r2SCAN+rVV10 run on SnTi3O7 (P2_1/m, monoclinic), Sn-site Bi, 1 of 4 replaced (remark: doubtful: it includes the strain energy of another functional's geometry) finished: substitution energy E_sub = 0.80 eV
DFT-r2SCAN run on Cu3Au-type TaIr3, Ta-site Bi, 1 of 8 replaced finished: substitution energy E_sub = 4.51 eV
PET-MAD-S 1.6 (machine-learned potential) run on Ca2SbAt (R-3m), Br substituting for At, 1 in 7 finished: substitution energy E_sub = -0.86 eV
MACE-MPA-0 (machine-learned potential) run on Cu2Al2STe3 (C2, monoclinic), S-site Sb, 1 of 4 replaced finished: substitution energy E_sub = 1.77 eV
rev-vdW-DF2 run on CaSn3S4 (Cmmm, orthorhombic), S-site P (next to 2 Ca and 4 Sn), 1 of 16 replaced (remark: doubtful: it includes the strain energy of another functional's geometry) finished: substitution energy E_sub = 1.77 eV
DFT-HSE06 run on TaW6Mo (P4/mmm, tetragonal), Ta-site Hf, 1 of 4 replaced (remark: doubtful: it includes the strain energy of another functional's geometry) finished: substitution energy E_sub = 0.66 eV
DFT-r2SCAN run on Sn3GeSi10 (Cm, monoclinic), Si-site P (site 9 of 10), 1 of 50 replaced finished: substitution energy E_sub = 0.49 eV
DFT-HSE06 run on L12 TiIr3 (Pm-3m, cubic), Ir-site Pd, 1 of 24 replaced finished: substitution energy E_sub = 0.35 eV